DFT results

Within r2SCAN meta-GGA, La₃IrC₄ [C2/m, #12] is found to have a resistivity × MFP, worst axis of 69.7 ×10⁻¹⁶ Ω m². Bi₄Co₆O₁₉ [R3, #146] was studied in r²SCAN+U, where its resistivity × MFP, worst axis equals 148 ×10⁻¹⁶ Ω m² and its current spin polarisation P equals -99 %. La₃NiCu₂ [Pnma, #62] was studied in r2SCAN meta-GGA, where its resistivity × MFP, worst axis equals 32.6 ×10⁻¹⁶ Ω m². Ni₆In₂AlSn₃ [Pmm2, #25] was studied in r2SCAN meta-GGA, where its resistivity × MFP, worst axis equals 22.3 ×10⁻¹⁶ Ω m². Within r2SCAN meta-GGA, LaPt₂In₇ [I4/mmm, #139] is found to have a resistivity × MFP, worst axis of 27.2 ×10⁻¹⁶ Ω m². Within r2SCAN meta-GGA, Sr2CaMg9 [R-3m] is found to have a resistivity × MFP, worst axis of 17.7 ×10⁻¹⁶ Ω m². Within r2SCAN meta-GGA, SrSc(PO₄)₂ [C2/m, #12] is found to have a resistivity × MFP, worst axis of 167 ×10⁻¹⁶ Ω m² and a current spin polarisation P of -99 %. Within r2SCAN meta-GGA, YAg₂Al₂ [I4/mmm, #139] is found to have a resistivity × MFP, worst axis of 13.2 ×10⁻¹⁶ Ω m². Within r2SCAN meta-GGA, Sc₂TiCo₅B₂ [P4/mbm, #127] is found to have a resistivity × MFP, worst axis of 110 ×10⁻¹⁶ Ω m² and a current spin polarisation P of 24 %. Hf₂AsPS₂ [Imm2, #44] was studied in r2SCAN meta-GGA, where its resistivity × MFP, worst axis equals 255 ×10⁻¹⁶ Ω m². SrCu₂Si₂ [I4/mmm, #139] was studied in r2SCAN meta-GGA, where its resistivity × MFP, worst axis equals 13.9 ×10⁻¹⁶ Ω m². Within r2SCAN meta-GGA, Ni₃Cu₄Au₂ [C2/m, #12] is found to have a resistivity × MFP, worst axis of 13.8 ×10⁻¹⁶ Ω m² and a current spin polarisation P of 43 %. Within r2SCAN meta-GGA, Ag₁₂InAl₃ [P4/mmm, #123] is found to have a resistivity × MFP, worst axis of 10.4 ×10⁻¹⁶ Ω m². Within r2SCAN meta-GGA, IrGeAs [P2₁/c, #14] is found to have a resistivity × MFP, worst axis of 815 ×10⁻¹⁶ Ω m². Within r2SCAN meta-GGA, TaNbFe₂ [P4/mmm, #123] is found to have a resistivity × MFP, worst axis of 9.09 ×10⁻¹⁶ Ω m² and a current spin polarisation P of 57 %. YAu₂Si₂ [P4/nmm, #129] was studied in r2SCAN meta-GGA, where its resistivity × MFP, worst axis equals 42.9 ×10⁻¹⁶ Ω m². La₂Pd₂Pt₆Sb [Amm2, #38] was studied in r2SCAN meta-GGA, where its resistivity × MFP, worst axis equals 37.0 ×10⁻¹⁶ Ω m². SrNiPtGa₂ [P4/nmm, #129] was studied in r2SCAN meta-GGA, where its resistivity × MFP, worst axis equals 30.8 ×10⁻¹⁶ Ω m². Within r2SCAN meta-GGA, Hf₂TaGe₆ [C222, #21] is found to have a resistivity × MFP, worst axis of 20.3 ×10⁻¹⁶ Ω m². CoNi₉Cu₂ [P4/mmm, #123] was studied in r2SCAN meta-GGA, where its resistivity × MFP, worst axis equals 8.68 ×10⁻¹⁶ Ω m² and its current spin polarisation P equals 68 %. Within r2SCAN meta-GGA, Sr₂Au₃Sb [Fmmm, #69] is found to have a resistivity × MFP, worst axis of 343 ×10⁻¹⁶ Ω m². Within r2SCAN meta-GGA, BaIr₂Zn₂B [P4/mmm, #123] is found to have a resistivity × MFP, worst axis of 20.0 ×10⁻¹⁶ Ω m². Within r2SCAN meta-GGA, Pd8Cu2Te [C2/m] is found to have a resistivity × MFP, worst axis of 17.9 ×10⁻¹⁶ Ω m². Within r2SCAN meta-GGA, Ti3Fe2Co [P4/mmm] is found to have a resistivity × MFP, worst axis of 12.7 ×10⁻¹⁶ Ω m² and a current spin polarisation P of 49 %. Within r2SCAN meta-GGA, PdPt4Sb2 [P4/mmm] is found to have a resistivity × MFP, worst axis of 14.7 ×10⁻¹⁶ Ω m². Sc₃Ru₄In [R3̄m, #166] was studied in r2SCAN meta-GGA, where its resistivity × MFP, worst axis equals 12.0 ×10⁻¹⁶ Ω m². La₂Zn₂Ge [C2/m, #12] was studied in r2SCAN meta-GGA, where its resistivity × MFP, worst axis equals 51.2 ×10⁻¹⁶ Ω m² and its current spin polarisation P equals 13 %. Within r2SCAN meta-GGA, La₄CoGa [C2/c, #15] is found to have a resistivity × MFP, worst axis of 36.7 ×10⁻¹⁶ Ω m² and a current spin polarisation P of 29 %. NbFe4P2 [P42/mnm] was studied in r2SCAN meta-GGA, where its resistivity × MFP, worst axis equals 23.1 ×10⁻¹⁶ Ω m² and its current spin polarisation P equals 1 %. CoNiIr₂ [C2/m, #12] was studied in r2SCAN meta-GGA, where its resistivity × MFP, worst axis equals 7.14 ×10⁻¹⁶ Ω m² and its current spin polarisation P equals 17 %. Sr₂LaIn₂Sb₄ [C2/m, #12] was studied in r²SCAN+rVV10, where its resistivity × MFP, worst axis equals 81.6 ×10⁻¹⁶ Ω m². Within r2SCAN meta-GGA, Fe₄NiGe₂ [R3̄m, #166] is found to have a resistivity × MFP, worst axis of 16.1 ×10⁻¹⁶ Ω m² and a current spin polarisation P of 61 %.